When BeMg3Se2Te2 in Pmm2 is calculated with HSE06, the computed Eg^dir is 2.878 eV.
When Sc4RhPt2Ga in R-3m is calculated with r2SCAN, the computed E_gap is 0.00 eV.
We ran r2SCAN on W3MoCu2Al10 in P4/mmm (+0.5% biaxial strain in the (001) plane) and found that its a-axis length is 5.340 angstrom, its c is 8.181 angstrom, its crystal density is 7.435 g/cm^3, its average nearest-neighbor distance ⟨dNN⟩ is 2.669 angstrom, its shortest Cu–neighbor distance in the first coordination shell is 2.670 angstrom and its largest Cu–ligand distance in the first coordination shell is 2.717 angstrom.
We ran PBE0@PBE on RbKBrI in P4/mmm (-0.8% biaxial strain in the (110) plane) and found that its computed Eg^dir is 5.918 eV.
When BaSrTaNbO6 in F-43m is calculated with PBEsol+DMFT, the maximum PM-phase persistent d-shell moment is 0.362 Bohr magnetons, the maximum instantaneous local moment of a d shell is 1.579 Bohr magnetons and the mass enhancement m*/m is 1.271.
When Sc4ZrFe5 in P4/mmm (at 6 GPa) is calculated with r2SCAN, the average volume per atom is 15.3 Å³ per atom.
We ran v2-sregTM on ZrV2C in Cmcm (+2.4% biaxial strain in the (010) plane, other dimensions held) and found that its computed E_gap is 0.00 eV.
When MgNiN in P4/mmm is calculated with PBEsol, the softest optical mode frequency at q = 0 (negative if unstable) is 220.1 1/cm.
We ran PET-OMat-S (machine-learned potential) on BaCoF6 in R-3m and found that its c44 is 13.96 GPa, its Poisson's ratio (Hill) is 0.333, its vL (polycrystal) is 3.932 km/s, its polycrystalline shear wave velocity is 1.967 km/s and its Debye temperature ΘD from the average sound velocity is 270.8 K.
We ran MACE-MPA-0 (machine-learned potential) on Pt2CoNi9 in P4/mmm and found that its average volume per atom is 11.8 Å³ per atom.
When Cr2Co5Ni in I4/mmm is calculated with PBEsol (remark: doubtful), the net magnetization is 0.08 μ_B/atom.
When Ru2Ni3Al3Si2 in Amm2 is calculated with HISS, the average volume per atom is 11.8 Å³ per atom.
When Ca2AuP in R3m is calculated with PBEsol, the softest optical mode frequency at q = 0 (negative if unstable) is 76.80 1/cm.
We ran HSE06 on Mg2RuH6 in Fm-3m (at 6 GPa) and found that its computed Eg^dir is 4.641 eV.
When TaNb2Ni2Al7 in Cm (+1.5% uniaxial strain along [010]) is calculated with BEEF-vdW, the average volume per atom is 15.4 Å³ per atom.
We ran r2SCAN on K8NaLi3As4 in Imm2 and found that its average volume per atom is 30.0 Å³ per atom.